Task: estimate the rev-vdW-DF2 result for the band of the symmetric C-H stretch of CH2 bonded to C and Si (one mode per cell) at the reacting site after the step O-H* + Si(nPr)(OMe)3 → O-Si(nPr)(OMe)2* + MeOH on SiO2 (amorphous, surface OH: 4.1 nm⁻²) (1.5 nm² cell) (remark: one small patch, and a learned potential made the glass; the product may have lower forms).
Answer: mean internuclear distance r of the bonds taking part in the stretch 1.107 Å

Q: What does CCSD(T)//ωB97X-D3(BJ) give for the addition OsO4(g) + Si2H6(g) → OsO2(SiH3O)2(g) (remark: not checked against measurements; its basis overbinds saddles with such heavy atoms, so the barrier is probably too low)?
A: The enthalpy of activation at 298 K (singlet pathway, from separated reactants) is 68.4 kJ/mol.